At the r2SCAN meta-GGA level, Pbcn-phase Hf$_{0.5}$Zr$_{0.5}$O$_2$ with Lu and Ta substituting 6.25% and 6.25% of the cations, respectively (0 GPa, Hf$_{14}$Zr$_{14}$Lu$_2$Ta$_2$O$_{64}$ quasirandom supercell, single configuration) (remark: not checked against measurements) shows a theoretical electronic band gap (counting any defect levels) of 4.6 eV. According to HSE06 on r2SCAN+rVV10 geometries, the 180° domain wall on (11-20) in R3c LiNbO$_3$ (Y-type domain wall, biaxial strain of +1% (⊥ c)) (remark: not checked against measurements) has a theoretical electronic band gap (of a single domain, on the supercell's k-mesh) of 5.0 eV, a theoretical electronic band gap (with the walls, on the supercell's k-mesh) of 4.5 eV, a valence band maximum relative to that of a single domain of 0.07 eV and a conduction band edge relative to a single domain's of -0.43 eV.